Simulation summary

r2SCAN + T-matrix and Boltzmann transport run on wurtzite gallium nitride, point defect O_N, +1 charge state, 1 × 10²⁰ defects per cm³, excluding phonon scattering by free carriers (remark: this method missed its lab check on dopants that give free carriers; the defect's scattering is probably a little low) finished: average inverse phonon lifetime due to defects at 1 THz = 0.0049 ns⁻¹, average inverse phonon lifetime due to defects at 1.5 THz = 0.028 ns⁻¹, average inverse phonon lifetime due to defects at 2 THz = 0.10 ns⁻¹, average inverse phonon lifetime due to defects at 3 THz = 0.83 ns⁻¹, average inverse phonon lifetime due to defects at 4 THz = 7.6 ns⁻¹, average inverse phonon lifetime due to defects at 6 THz = 17 ns⁻¹
PBEsol (partly with r2SCAN force constants) + T-matrix and Boltzmann transport run on C in Fd-3m, interstitial Fe, neutral, 2 unpaired electrons, 1e20 defects/cm³ (remark: the same calculation in r2SCAN missed its lab check; leaves out scattering by the defect's spin or reorientation; from a small supercell, whose images affect the defect strongly) finished: average inverse phonon lifetime due to defects at 4 THz = 3.9 ns⁻¹, average inverse phonon lifetime due to defects at 6 THz = 54 ns⁻¹, average inverse phonon lifetime due to defects at 8 THz = 510 ns⁻¹, average inverse phonon lifetime due to defects at 12 THz = 170 ns⁻¹, average inverse phonon lifetime due to defects at 16 THz = 210 ns⁻¹, average inverse phonon lifetime due to defects at 24 THz = 200 ns⁻¹
r2SCAN + T-matrix and Boltzmann transport run on β-gallium oxide, point defect Li_Ga, Ga tetrahedral site, q = -2, defect density 1e20 cm⁻³, without phonon–carrier scattering (remark: this method missed its lab check on dopants that give free carriers; the defect's scattering is probably a little low; the change in the bonds probably reaches beyond the atoms calculated; the longest shear waves are probably too slow) finished: average inverse phonon lifetime due to defects at 1 THz = 0.34 ns⁻¹
HSE06 (partly with r2SCAN force constants) + T-matrix and Boltzmann transport run on monoclinic hafnium oxide in P2₁/c, monoclinic, point defect C_O, threefold-coordinated O site, -2 charge state, free-carrier scattering neglected, defect concentration 1×10²⁰ cm⁻³ (remark: the same calculation in r2SCAN missed its lab check on dopants that give free carriers; the defect's scattering is probably a little low; the host's anharmonic force constants fit less well than usual) finished: average inverse phonon lifetime due to defects at 1.5 THz = 3.4 ns⁻¹, average inverse phonon lifetime due to defects at 2 THz = 18 ns⁻¹, average inverse phonon lifetime due to defects at 3 THz = 69 ns⁻¹, average inverse phonon lifetime due to defects at 4 THz = 55 ns⁻¹, average inverse phonon lifetime due to defects at 6 THz = 66 ns⁻¹, average inverse phonon lifetime due to defects at 8 THz = 91 ns⁻¹
PBEsol (partly with r2SCAN force constants) + T-matrix and Boltzmann transport run on zinc-blende indium phosphide, point defect Sb_P, charge q = 0, n_def = 1×10²⁰ cm⁻³ (remark: the same calculation in r2SCAN missed its lab check) finished: average inverse phonon lifetime due to defects at 0.5 THz = 0.052 ns⁻¹, average inverse phonon lifetime due to defects at 1 THz = 2.5 ns⁻¹, average inverse phonon lifetime due to defects at 1.5 THz = 72 ns⁻¹, average inverse phonon lifetime due to defects at 2 THz = 32 ns⁻¹, average inverse phonon lifetime due to defects at 3 THz = 2.4 ns⁻¹
r2SCAN + T-matrix and Boltzmann transport run on MgO in Fm-3m, Ca on Mg's site, neutral, 1e20 defects/cm³ (remark: this method missed its lab check) finished: average inverse phonon lifetime due to defects at 2 THz = 0.13 ns⁻¹, average inverse phonon lifetime due to defects at 3 THz = 0.57 ns⁻¹, average inverse phonon lifetime due to defects at 4 THz = 1.8 ns⁻¹, average inverse phonon lifetime due to defects at 6 THz = 17 ns⁻¹, average inverse phonon lifetime due to defects at 8 THz = 71 ns⁻¹, average inverse phonon lifetime due to defects at 12 THz = 130 ns⁻¹
r2SCAN + T-matrix and Boltzmann transport run on ZnInGaO4 in R3m, V on In's site, ordered model, charge +2, no free-carrier scattering, 1e20 defects/cm³ (remark: this method missed its lab check on dopants that give free carriers; the defect's scattering is probably a little low; the change in the bonds probably reaches beyond the atoms calculated; the real, disordered material conducts heat much less well) finished: average inverse phonon lifetime due to defects at 0.5 THz = 0.069 ns⁻¹, average inverse phonon lifetime due to defects at 1 THz = 0.89 ns⁻¹, average inverse phonon lifetime due to defects at 1.5 THz = 4.6 ns⁻¹, average inverse phonon lifetime due to defects at 2 THz = 13 ns⁻¹, average inverse phonon lifetime due to defects at 3 THz = 92 ns⁻¹, average inverse phonon lifetime due to defects at 4 THz = 88 ns⁻¹
PBEsol (partly with r2SCAN force constants) + T-matrix and Boltzmann transport run on α-germanium, point defect P_Ge, +1 charge state, 1 × 10²⁰ defects per cm³, excluding phonon scattering by free carriers (remark: the same calculation in r2SCAN missed its lab check on dopants that give free carriers; the host's gap nearly or wholly closes in this functional) finished: average inverse phonon lifetime due to defects at 0.5 THz = 0.0055 ns⁻¹, average inverse phonon lifetime due to defects at 1 THz = 0.096 ns⁻¹, average inverse phonon lifetime due to defects at 1.5 THz = 0.86 ns⁻¹, average inverse phonon lifetime due to defects at 2 THz = 10 ns⁻¹, average inverse phonon lifetime due to defects at 3 THz = 35 ns⁻¹, average inverse phonon lifetime due to defects at 4 THz = 3.6 ns⁻¹
HSE06 (partly with r2SCAN force constants) + T-matrix and Boltzmann transport run on B3 aluminum phosphide, point defect Ge_Al, +1 charge state, 1 × 10²⁰ defects per cm³, excluding phonon scattering by free carriers (remark: the same calculation in r2SCAN missed its lab check on dopants that give free carriers; the defect's scattering is probably a little low) finished: average inverse phonon lifetime due to defects at 1 THz = 0.11 ns⁻¹, average inverse phonon lifetime due to defects at 1.5 THz = 0.64 ns⁻¹, average inverse phonon lifetime due to defects at 2 THz = 2.6 ns⁻¹, average inverse phonon lifetime due to defects at 3 THz = 31 ns⁻¹, average inverse phonon lifetime due to defects at 4 THz = 57 ns⁻¹, average inverse phonon lifetime due to defects at 6 THz = 29 ns⁻¹
PBEsol (partly with r2SCAN force constants) + T-matrix and Boltzmann transport run on 4H-silicon carbide, point defect Ge_C, 4H polytype, C(h) site, q = 0, defect concentration 1×10²⁰ cm⁻³ (remark: the same calculation in r2SCAN missed its lab check) finished: average inverse phonon lifetime due to defects at 2 THz = 0.66 ns⁻¹, average inverse phonon lifetime due to defects at 3 THz = 5.7 ns⁻¹, average inverse phonon lifetime due to defects at 4 THz = 60 ns⁻¹, average inverse phonon lifetime due to defects at 6 THz = 130 ns⁻¹, average inverse phonon lifetime due to defects at 8 THz = 110 ns⁻¹, average inverse phonon lifetime due to defects at 12 THz = 93 ns⁻¹
HSE06 (partly with r2SCAN force constants) + T-matrix and Boltzmann transport run on c-boron nitride, point defect H_N, q = +1, 1 unpaired spin, defect density 1e20 cm⁻³, without phonon-carrier scattering (remark: the same calculation in r2SCAN missed its lab check on dopants that give free carriers; the defect's scattering is probably a little low; leaves out scattering by the defect's spin or reorientation; from a small supercell, whose images affect the defect strongly) finished: average inverse phonon lifetime due to defects at 3 THz = 1.1 ns⁻¹, average inverse phonon lifetime due to defects at 4 THz = 4.0 ns⁻¹, average inverse phonon lifetime due to defects at 6 THz = 33 ns⁻¹, average inverse phonon lifetime due to defects at 8 THz = 180 ns⁻¹, average inverse phonon lifetime due to defects at 12 THz = 270 ns⁻¹, average inverse phonon lifetime due to defects at 16 THz = 180 ns⁻¹
PBEsol (partly with r2SCAN force constants) + T-matrix and Boltzmann transport run on rutile tin dioxide, point defect Ga_Sn, -1 charge state, 1 × 10²⁰ defects per cm³, excluding phonon scattering by free carriers (remark: the same calculation in r2SCAN missed its lab check on dopants that give free carriers; the defect's scattering is probably a little low) finished: average inverse phonon lifetime due to defects at 1.5 THz = 0.50 ns⁻¹, average inverse phonon lifetime due to defects at 2 THz = 1.6 ns⁻¹, average inverse phonon lifetime due to defects at 3 THz = 13 ns⁻¹, average inverse phonon lifetime due to defects at 4 THz = 28 ns⁻¹, average inverse phonon lifetime due to defects at 6 THz = 13 ns⁻¹, average inverse phonon lifetime due to defects at 8 THz = 22 ns⁻¹